* hcp Ru (21-31) twin grain boundary with Mn solute atoms, 1.07 solute atoms/nm²: GGA-PBEsol (remark: the same calculation in r2SCAN missed its lab check) most negative segregation energy among the sites, from the most stable site in bulk Ru (negative = attractive) -0.32 eV